DFT results

crystal & symmetry & system & theory & remark & result \\
\hline
Ba$_{3}$O$_{7}$Sr$_{4}$ & Immm & La-on-Ba substitution (LaBa), crystallographic site 2a located at 0, 0, 0 & HSE & - & transition level above valence band (+1/0) 3.86 eV; transition level below conduction band (+1/0) 0.00 eV \\
ferroelectric LiNbO3 & R3c & Sn on Nb's site & r2SCAN with HSE06 band edges & further charges may be stable & transition level above valence band (+3/0) 0.96 eV; transition level below conduction band (+3/0) 4.07 eV \\
ZnSc2S4 & Fd-3m & V on Zn's site & r2SCAN with HSE06 band edges & further charges may be stable & transition level above valence band (+3/+2) 0.04 eV; transition level below conduction band (+3/+2) 1.53 eV; transition level above valence band (+2/+1) 0.18 eV; transition level below conduction band (+2/+1) 1.39 eV; transition level above valence band (+1/0) 1.47 eV; transition level below conduction band (+1/0) 0.10 eV \\
Be2SnSiAs4 & I-4 & Be on Si's site & r2SCAN with HSE06 band edges & further charges may be stable & transition level above valence band (-1/-2) 0.14 eV; transition level below conduction band (-1/-2) 1.18 eV \\
Rb2Bi2(SeO3)3F2 & Cm & interstitial H & r2SCAN with HSE06 band edges & - & transition level above valence band (+1/-1) 2.97 eV; transition level below conduction band (+1/-1) 1.56 eV \\
Ba2ZnO3 & C2/c & Cr on Zn's site & r2SCAN with HSE06 band edges & - & transition level above valence band (+4/+3) 0.21 eV; transition level below conduction band (+4/+3) 4.20 eV; transition level above valence band (+3/+2) 0.93 eV; transition level below conduction band (+3/+2) 3.48 eV; transition level above valence band (+2/+1) 2.62 eV; transition level below conduction band (+2/+1) 1.79 eV \\
Cu$_{3}$S$_{8}$Ta$_{2}$Tl$_{3}$ & C2 & S self-interstitial (S$_{\mathrm{i}}$) & r2SCAN+rVV10 with HSE06 band edges & further charges may be stable & transition level above valence band (+2/0) 0.03 eV; transition level below conduction band (+2/0) 2.59 eV; transition level above valence band (0/-2) 2.19 eV; transition level below conduction band (0/-2) 0.43 eV \\
AlGa$_{3}$N$_{4}$ & Pm & N-site vacancy (VN), crystallographic site 1a located at 0.88, 0, 0.67 & r2SCAN with HSE06 band edges & further charges may be stable & transition level above valence band (+3/+1) 0.36 eV; transition level below conduction band (+3/+1) 3.36 eV; transition level above valence band (+1/0) 3.20 eV; transition level below conduction band (+1/0) 0.51 eV; transition level above valence band (0/-1) 3.45 eV; transition level below conduction band (0/-1) 0.27 eV \\
AgAuSe$_{3}$Te & P2$_{1}$/m & As-on-Se substitution (AsSe), Wyckoff position 2e at (0.4, 0.25, 0.35) & r2SCAN+rVV10 with HSE06 band edges & - & transition level above valence band (0/-1) 0.02 eV; transition level below conduction band (0/-1) 0.21 eV \\
orthorhombic SiP & Cmc21 & S on P's site, site 4a at 0 0.0 0.64 & r2SCAN+rVV10 with HSE06 band edges & - & transition level above valence band (+1/-1) 1.52 eV; transition level below conduction band (+1/-1) 0.35 eV \\
Rb$_{2}$ScTbTe$_{4}$ & P2/m & Rb-site vacancy (VRb), crystallographic site 1a located at 0, 0, 0 & r2SCAN+rVV10 with HSE06 band edges & further charges may be stable; 4f levels left out & transition level above valence band (0/-1) 0.08 eV; transition level below conduction band (0/-1) 1.64 eV \\
BN & P6$_{3}$/mmc & N-on-B antisite (NB) & r2SCAN+rVV10 with HSE06 band edges & further charges may be stable; The perfect crystal gains by a distortion that a defect or a carrier set off in another calculation, so it is probably unstable at 0 K, and these numbers are for the undistorted form & transition level above valence band (+1/0) 1.39 eV; transition level below conduction band (+1/0) 3.38 eV \\
GeI$_{6}$K$_{2}$O$_{18}$ & R$\bar{3}$ & H interstitial (H$_{\mathrm{i}}$) & HSE & - & transition level above valence band (+1/-1) 2.76 eV; transition level below conduction band (+1/-1) 1.77 eV \\
MoSSe & P$\bar{3}$m1 & F-on-Se substitution (FSe) & DD-RSH-CAM & - & transition level above valence band (+1/0) 0.31 eV; transition level below conduction band (+1/0) 0.93 eV \\
SbAs3Se6 & P21/m & N on Se's site, site 2e at 0.6 0.25 0.44 & HSE & - & transition level above valence band (0/-1) 0.00 eV; transition level below conduction band (0/-1) 0.94 eV \\
BaF$_{7}$GaZn & P2$_{1}$/c & O-on-F substitution (OF), Wyckoff position 4e at (0.02, 0.52, 0.73) & HSE & - & transition level above valence band (+1/0) 0.94 eV; transition level below conduction band (+1/0) 6.46 eV; transition level above valence band (0/-1) 3.11 eV; transition level below conduction band (0/-1) 4.30 eV \\
CaO$_{2}$Zn & Pna2$_{1}$ & O-site vacancy (VO), crystallographic site 4a located at 0.1, 0.14, 0.45 & DD-RSH-CAM & further charges may be stable & transition level above valence band (+2/+1) 3.24 eV; transition level below conduction band (+2/+1) 2.25 eV; transition level above valence band (+1/0) 3.71 eV; transition level below conduction band (+1/0) 1.78 eV \\
V2O5 & Pnma & Cr on V's site, site 4c at 0.37 0.25 0.02 & r2SCAN+rVV10 with HSE06 band edges & further charges may be stable & transition level above valence band (+1/0) 1.60 eV; transition level below conduction band (+1/0) 1.96 eV \\
HfO$_{4}$Zr & Pc & Si–Ta defect pair (SiHf–TaHf), atomically ordered alloy & PBE0 & some electrons of Si_Hf–Ta_Hf(-2) may be the host's own & transition level above valence band (-1/-2) 5.51 eV \\
Al$_{2}$GaP$_{3}$ & Cc & P-on-Ga antisite (PGa) & r2SCAN with HSE06 band edges & - & transition level above valence band (+2/+1) 1.18 eV; transition level below conduction band (+2/+1) 1.11 eV; transition level above valence band (+1/0) 1.44 eV; transition level below conduction band (+1/0) 0.85 eV; transition level above valence band (0/-1) 2.22 eV; transition level below conduction band (0/-1) 0.07 eV \\
BaF$_{10}$Ti$_{2}$ & C2/c & F-site vacancy (VF), crystallographic site 8f, atomic coordinates (0.08, 0.36, 0.55) & r2SCAN with HSE06 band edges & further charges may be stable; Its formation energy is below zero at every Fermi level, so either the crystal takes up this defect in bulk, or a competing phase that would limit it isn't listed & transition level above valence band (+1/0) 4.35 eV; transition level below conduction band (+1/0) 1.85 eV \\
AlGaP$_{2}$ & P$\bar{4}$m2 & Ga-site vacancy (VGa) & r2SCAN with HSE06 band edges & further charges may be stable & transition level above valence band (-2/-3) 1.71 eV; transition level below conduction band (-2/-3) 0.58 eV \\
GaN & - & Be–Be defect pair (BeGa–BeGa) & HSE & the host may rearrange around Be_Ga–Be_Ga(+1) & transition level above valence band (+1/-1) 0.61 eV; transition level below conduction band (+1/-1) 2.59 eV \\
O$_{8}$Sr$_{2}$Zr$_{3}$ & C2/m & H interstitial (H$_{\mathrm{i}}$) & DD-RSH-CAM & - & transition level above valence band (+1/-1) 5.49 eV; transition level below conduction band (+1/-1) 1.71 eV \\